First-principles data

crystal  space group  system  method  density of electronic states g(E) within roughly 0.2 eV on either side of the Fermi level [states/eV per atom]
WPt5  Cmmm  (010) surface, 11.7 Å film  r2SCAN+SOC  0.983